{"compound": "β-phase ZrF₄(1̄11)", "system": "reaction Zr(PMe3)* + 4 F* → Zr vacancy + ZrF4(PMe3)(g) at a top Zr atom (originally bonded to 6 F), 1.80 nm² cell", "method": "HSE06-D3(BJ)//r²SCAN+rVV10", "remark": "not checked against measurements; a state may be metastable", "energy to desorb the etch product [eV]": 2.76}